| formula | space group | functional | PBEsol frequency of the lowest zone-center optical mode (imaginary given as negative) [cm⁻¹] | PBEsol maximum zone-center phonon frequency without the nonanalytic term [cm⁻¹] | lowest cell-doubling zone-boundary phonon frequency from PBEsol (imaginary frequencies given as negative) [cm⁻¹] | largest imaginary phonon frequency from PBEsol (shown as negative, 0 if none) [cm⁻¹] | PBEsol highest phonon frequency ω_max [cm⁻¹] |
|---|---|---|---|---|---|---|---|
| InSnF6 | R-3, rhombohedral | PBEsol, harmonic | 35 | 426 | -256 | -256 | 459 |